First-principles data

[r2SCAN] MgHfTaN3 (R3m): net spin moment = 0.00 Bohr magnetons per atom
[r2SCAN] Au3 Hf4 Na5 O12 (C2/m, no. 12): net spin moment = 0.00 Bohr magnetons per atom
[r2SCAN+U+rVV10] Co6O7 (C2/m): net spin moment = 0.00 Bohr magnetons per atom
[HSE06] Be1 Te2 Zn1 (I-42d, no. 122): net spin moment = 0.00 Bohr magnetons per atom
[HSEsol] Cs2 O3 Pb1 (Cmcm, no. 63): net spin moment = 0.00 Bohr magnetons per atom
[r2SCAN] I1 Ni2 Y2 (P63/mmc, no. 194) (remark: the magnetic order is undecided): net spin moment = 0.03 Bohr magnetons per atom
[r2SCAN] Cu2 Ir1 O16 Pt2 Ru3 (Imm2, no. 44) (remark: the magnetic order is undecided): net spin moment = 0.05 Bohr magnetons per atom
[r2SCAN+rVV10] Cs12HfSiTe2F16 (R-3m): net spin moment = 0.00 Bohr magnetons per atom
[r2SCAN] Cu7 N16 Ta7 Tc1 Ti1 (C2/m, no. 12): net spin moment = 0.00 Bohr magnetons per atom
[r2SCAN] B4 Co3 (Immm, no. 71): net spin moment = 0.09 Bohr magnetons per atom
[r2SCAN] C3 Pb1 Ti4 (P63/mmc, no. 194): net spin moment = 0.00 Bohr magnetons per atom
[r2SCAN+rVV10] Pt3Rh6Se16 (P3m1): net spin moment = 0.00 Bohr magnetons per atom
[r2SCAN+U] As2 Mn1 O6 Si1 (P-1, no. 2): net spin moment = 0.00 Bohr magnetons per atom
[r2SCAN] Al1 Cu2 Ga1 O4 (R-3m, no. 166): net spin moment = 0.00 Bohr magnetons per atom
[r2SCAN+rVV10] Ba1 Bi1 Pb6 (Fm-3m, no. 225): net spin moment = 0.00 Bohr magnetons per atom
[r2SCAN+rVV10] CdBeTe2 (P41212): net spin moment = 0.00 Bohr magnetons per atom